compound & space group & method & net spin moment [Bohr magnetons per atom] \\
\hline
VAsO$_{4}$ & Cmcm & HSE06 & 0.00 \\